PET-OMat-S+D3(BJ) (machine-learned potential) predicts that monoclinic BiSbSTe2 [P2/m] has a V/N of 29.9 Å³/atom.